First-principles data

Q: What does LAK on r2SCAN geometries give for an O atom (bonded to 1 In, 1 Ga and 1 Zn; 3.45 Å from the defect) at an O vacancy holding one H (charge -1; as H on metal; the missing O was bonded to 2 In, 1 Ga and 1 Zn; nearest metals In at 1.8 Å, In at 2.2 Å, Ga at 2.4 Å, Zn at 2.8 Å and Zn at 3.4 Å) in In-Ga-Zn oxide (amorphous, 2:1:3 metal atomic ratio) (remark: such values missed their lab check; a learned potential made the glass; it may ionize in a larger cell; metals trap two of the electrons, and in HSE06 such forms are almost never as stable as charge +1; includes a lasting rearrangement of the glass)?
A: The quadrupole coupling C_Q of ¹⁷O is 4.95 MHz.

Q: What does r2SCAN give for an O atom (bonded to 2 In and 2 Zn; 3.02 Å from the defect) at an O vacancy with one H 2.9 Å away (charge -1; as H on metal; the missing O was bonded to 2 Ga and 1 Zn; the metals nearest to the vacant site are In at 2.1 Å, In at 2.1 Å, Zn at 2.2 Å, Zn at 3.3 Å and Ga at 3.4 Å) in In-Ga-Zn oxide (amorphous, 2:1:2 metal atomic ratio) (remark: such values missed their lab check; a learned potential made the glass; it may ionize in a larger cell; metals trap two of the electrons, and in HSE06 such forms are almost never as stable as charge +1; includes a lasting rearrangement of the glass)?
A: The quadrupole coupling C_Q of ¹⁷O is -3.10 MHz and the field-gradient asymmetry η is 0.17.